{"formula": "α-UO3", "sg": "P-3m1", "case": "(10-10) surface, 19.5 Å film", "xc": "r2SCAN", "ionisation energy [eV]": 7.70}
{"formula": "YLuS₃", "sg": "Cmcm", "case": "(110) facet, 7.1 Å film", "xc": "HSE06", "ionisation energy [eV]": 6.05}
{"formula": "KO", "sg": "Cmce", "case": "(110) facet, 7.2 Å film", "xc": "HISS", "ionisation energy [eV]": 3.77}
{"formula": "Pb₃SnSe₂Te₂", "sg": "Cm", "case": "(010) facet, 8.8 Å film", "xc": "PBEsol", "ionisation energy [eV]": 4.57}
{"formula": "antiferroelectric KCN", "case": "(001) facet, 15.8 Å film", "xc": "PBEsol+D3(BJ)", "ionisation energy [eV]": 6.35}
{"formula": "Na2Nb2Se3S", "sg": "P3m1", "case": "(11-20) surface, 5.2 Å film", "xc": "HISS", "ionisation energy [eV]": 4.79}
{"formula": "BiSb₃Te₆", "sg": "P2₁/m", "case": "(010) facet, 8.5 Å film", "xc": "r2SCAN", "ionisation energy [eV]": 4.98}
{"formula": "Ag3PSe4", "sg": "Pmn21", "case": "(100) surface, 15.7 Å film", "xc": "rVV10", "ionisation energy [eV]": 5.39}
{"formula": "CuAlSe₂", "sg": "R3m", "case": "(112̄0) facet, 5.9 Å film", "xc": "r2SCAN", "ionisation energy [eV]": 5.18}
{"formula": "Sn₂S₃", "case": "Va_Sn× (6-fold site) in a sheet, 30-atom cell", "xc": "WC", "remark": "doubtful", "ionisation energy [eV]": 5.84}
{"formula": "CaMgP2Se6", "sg": "R3", "case": "sheet, 4 layers", "xc": "vdW-DF-cx", "ionisation energy [eV]": 6.21}
{"formula": "Al2Te5", "sg": "C2/m", "case": "sheet, 3 layers", "xc": "HSE06+D3", "ionisation energy [eV]": 5.19}
{"formula": "In₃Al₂P₄As", "sg": "C2", "case": "(100) facet, 18.2 Å film", "xc": "r2SCAN+D3(BJ)", "ionisation energy [eV]": 4.74}
{"formula": "Y₂Se₃", "sg": "R3̄c", "case": "(101̄1) facet, 8.8 Å film", "xc": "HSE06", "ionisation energy [eV]": 7.01}
{"formula": "In₃Ga₂P₅", "sg": "I4̄m2", "case": "(100) facet, 4.0 Å film", "xc": "sX-LDA", "ionisation energy [eV]": 5.72}
{"formula": "RbLiRuF₆", "sg": "P312", "case": "(112̄0) facet, 7.9 Å film", "xc": "r2SCAN+rVV10", "ionisation energy [eV]": 6.14}